{"compound": "TiMnTe₄", "space_group": "P-3m1, trigonal", "system": "+1.5% [11-20]/[0001] shear strain", "method": "rVV10", "magnetic moment [μB/atom]": 0.46}
{"compound": "BeCdSi₂As₄", "space_group": "I-4, tetragonal", "method": "DFT (r2SCAN)", "hole mass (harmonic mean over directions) [m_e]": 0.224}
{"compound": "Ca₂Au₃Ga", "space_group": "Pmm2, orthorhombic", "method": "DFT (PBEsol)", "bulk modulus [GPa]": 65}
{"compound": "HfZrIn", "space_group": "P4/nmm, tetragonal", "method": "DFT (PBEsol)", "elastic constant C33 [GPa]": 222.4, "elastic constant C44 [GPa]": 22.22, "Poisson's ratio (Hill average)": 0.352, "longitudinal speed of sound in a polycrystal [km/s]": 3.901, "transverse speed of sound in a polycrystal [km/s]": 1.865, "elastic Debye temperature [K]": 221.6}
{"compound": "15R-ZnS", "space_group": "R3m", "system": "+2.4% uniaxial strain along [11-20]", "method": "Stillinger-Weber (force field)", "energy relative to the unstrained cell [meV/atom]": 2.104, "uniaxial stress, positive in tension [GPa]": 1.540}
{"compound": "LaAg₂Al₂", "space_group": "I4/mmm, tetragonal", "method": "hybrid DFT (HSE06)", "remark": "doubtful: it includes the strain energy of another functional's geometry", "formation energy [eV/atom]": -0.39}
{"compound": "Ti4GaSn", "space_group": "P-6m2", "system": "-4.5% biaxial strain in the (11-20) plane", "method": "optB88-vdW", "volume [Å³/atom]": 16.4}
{"compound": "Ir₃Cu", "space_group": "Pmmm, orthorhombic", "method": "DFT (PBEsol)", "remark": "without LO-TO splitting", "highest zone-center phonon [cm-1]": 231}